DFT results

When Na4Zn3Ni9O16 (P2/m) is calculated with DFT (r2SCAN), the energy of formation is -1.3 eV/atom.

We ran r2SCAN+rVV10 on CsBiTi2O6 (P4/mmm) and found that its energy of formation is -2.7 eV/atom.